Calculated properties

r2SCAN gives Mo$_2$GaC MAX phase in P6$_3$/mmc, No. 194 a mean density of states in a window of roughly ±0.4 eV centred on E$_F$ of 0.547 states/eV per atom. HSE06 gives a neutral boron-site vacancy (site 6 of 8) in Fe$_5$Co$_3$B$_8$ in Pm, No. 6 (32 atoms per supercell) a mean density of states in a window of roughly ±0.4 eV centred on E$_F$ of 0.232 states/eV per atom, a spin polarization near the Fermi level of -11.59 %, a net spin magnetic moment per cell of 30.1 μB and a largest single-site spin moment (m$_{max}$) of 2.769 μB.